First-principles data

compound, space group, method, average volume per atom [Å3/atom]
tetragonal ordered InAs0.5P0.5, "P4/mmm, No. 123", DFT (LDA), 21.0